formula & symmetry & functional & remark & net magnetic moment [μB per atom] \\
\hline
CHF3 & R3m & optB86b-vdW & - & 0.00 \\
tetragonal Zn$_3$CrN$_4$ & I$\bar{4}$2m & r²SCAN & - & 0.00 \\
monoclinic Y$_2$Cr$_2$S$_5$ & P2$_1$/c & r²SCAN+rVV10 & - & 0.00 \\
trigonal Ag$_3$InHfO$_5$ & P$\bar{3}$1m & r²SCAN & - & 0.00 \\
cubic Hf$_3$WN$_6$ & Ia$\bar{3}$ & r²SCAN & - & 0.00 \\
monoclinic Mg$_2$Sc$_2$O$_5$ & Cm & r²SCAN & - & 0.00 \\
tetragonal Ba$_2$Zn$_3$Se$_5$ & I4/mmm & r²SCAN & the magnetic order is undecided & 0.03 \\
orthorhombic AuAl$_5$Si$_4$ & Cmcm & r²SCAN & - & 0.00 \\
monoclinic Zn$_2$WO$_5$ & P2$_1$/c & r²SCAN & - & 0.00 \\
Ac4AgGeP3 & R3m & r²SCAN+rVV10 & - & 0.00 \\
hexagonal Mo$_2$ReC$_3$ & P$\bar{6}$2m & r²SCAN & - & 0.00 \\
rhombohedral Ti$_4$Mo$_2$Mn$_7$ & R$\bar{3}$m & r²SCAN & - & 0.00 \\